DFT results

## SnS2 (space group I41/amd), Lu_Sn center, 1 in 8
PBEsol results
substitutional energy: -2.3 eV

## InSbS (space group C2/m), freestanding sheet, 1 layer
rVV10 results
cleavage energy E_cl: 0.4 J/m2

## Al3PAs2 (space group C2), v_P^0 center, 48-atom cell
LC-ωPBE results
calculated E_LUMO − E_HOMO: 4.931 eV
total spin moment m_s of the cell: 1 Bohr magnetons
maximum atom-resolved spin moment: 0.073 Bohr magnetons

## BaSr2Sc2O6 (space group I4/mmm)
PBEsol results
Debye temperature Θ_D from the average sound velocity: 414.2 K

## Ca6Pd5Ag, slab cut parallel to the (010) plane, about 15 Å thick ({110} on the underlying cubic axes), with Sr for the outermost Ca
HSE06 results
vacuum work function: 2.3 eV

## Li4OBr2(100) surface (space group I4/mmm), 7.8 Å film
rMS-RPBEl results
remark: doubtful: it includes the strain energy of another functional's geometry
surface formation energy: 0.2 J/m2

## BaZn2AlGe (space group I4mm)
PBEsol results
heat of formation: -0.3 eV atom⁻¹

## ZrSnSe4 (space group P2/c), freestanding sheet, 1 layer
r2SCAN+D3(BJ) results
CBM depth below vacuum: 5.5 eV

## Cu6Zn6In (space group C2/m), v_Zn^0 center (site 1 of 3), 26-atom cell, from the pure elements
MACE-MPA-0 (machine-learned potential) results
formation energy E_f: 0.6 eV

## TaIr (space group I41/amd), (100) surface, 9.7 Å film
HSE06 results
vacuum work function: 4.5 eV

## ScGaAlN3 (space group Cmc21), Ga_Sc^0 center, 24-atom cell, from the pure elements
LAK results
remark: doubtful: it includes the strain energy of another functional's geometry
formation energy E_f: 2.3 eV

## ScTe (space group P4/nmm), neutral Te-on-Sc antisite, 32-atom cell, Sc-rich
PBEsol results
formation energy E_f: 4.1 eV

## PtPdNi2Si2Ge2 (space group Pm)
LAK results
remark: doubtful: it includes the strain energy of another functional's geometry
heat of formation: -0.3 eV atom⁻¹

## ilmenite-type ZnGeO3, Au_Zn center, 1 in 8
r²SCAN results
unit-cell edge length a: 5.003 Å
c lattice constant: 14.04 Å
⟨d⟩ from the doped site to its 3 NNs: 2.160 Å
relative change in volume per atom: 2.398 %

## Ni5Si(010) surface (space group Cmmm), 5.1 Å film
PBEsol+DMFT results
max. long-lived d moment (PM state): 0.244 Bohr magnetons
largest instantaneous d-shell magnetic moment: 1.009 Bohr magnetons
QP mass enhancement: 1.974

## CoPt2Ni2Si4(11-20) surface (space group P3m1), 3.9 Å film
vdW-DF2 results
density of states N(E) averaged over approximately E_F ± 0.2 eV: 0.769 states/eV per atom

## La2Ir2RhHg (space group C2/m)
HSE12s results
V/N: 20 Å³/atom

## Cs2MgSi (space group Cmcm)
HSE06 results
V/N: 42 Å³/atom

## Ti5Co6Cu (space group Immm), (001) surface, 6.0 Å film
PBEsol+DMFT results
max. long-lived d moment (PM state): 0.194 Bohr magnetons
largest instantaneous d-shell magnetic moment: 1.647 Bohr magnetons
QP mass enhancement: 1.341

## ScPdSi(11-20) surface (space group P-6m2), 8.4 Å film
PET-MAD-S 1.6 (machine-learned potential) results
surface formation energy: 1.9 J/m2

## BaPt2Al2(100) surface (space group P4/nmm), 11.1 Å film
HSE03+SOC results
calculated VBM–CBM gap: 0.0 eV

## D022 NbAl3 (space group I4/mmm), (100) surface, 7.6 Å film
vdW-DF-cx results
vacuum work function: 4.1 eV

## Mg2Sn2GeO8 (space group C2/m), Ga_Sn center, 1 in 4
OFR2 results
total spin moment m_s of the cell: 1 Bohr magnetons
maximum atom-resolved spin moment: 0.453 Bohr magnetons

## CuAgIn4As2Te4 (space group C222)
r²SCAN results
average bond length from Ag to its 4 closest atoms: 2.760 Å